Computed values

A top Al atom (originally bonded to 6 F) carrying 1 Cl (the surface has 1 F fewer) on α-AlF3(01-12) at its sixfold-coordinated site (1.92 nm² cell) was studied in r2SCAN+rVV10, where its Bader charge of the Al atom equals 2.63 e, its outward displacement of the Al atom equals 0.00 Å, its length of the Al atom's shortest bond to the surface equals 1.83 Å and its number of the Al atom's remaining bonds to the surface equals 5.

An Al-on-Pb substitution (AlPb) in galena (lead monosulfide) was studied in r2SCAN+rVV10, where its Bader charge of the Al atom (defect charge +1) equals 2.35 e.

Within r2SCAN+rVV10, a top Al atom (originally bonded to 3 O) carrying 3 Cl and 2 PEt3 (the surface has 3 H on its O atoms) on bare α-Al2O3(0001) (1.37 nm² cell) (remark: a state may be metastable; crowded by its periodic images) is found to have a Bader charge of the Al atom of 2.38 e, a total Bader charge of the ligands of -2.37 e, an outward displacement of the Al atom of 3.63 Å and a number of the Al atom's remaining bonds to the surface of 0.

An Al-on-Mg substitution (AlMg) in ZnMgSe2 in P-4m2 (an ordered alloy) was studied in r2SCAN+rVV10, where its Bader charge of the Al atom (defect charge +1) equals 2.25 e.

Al on Sb's site in orthorhombic Sb2Se3 in Pnma (on the 4c site with 5 Se neighbours at a mean 2.84 Å) was studied in r2SCAN+rVV10, where its Bader charge of the Al atom (defect charge 0) equals 2.21 e.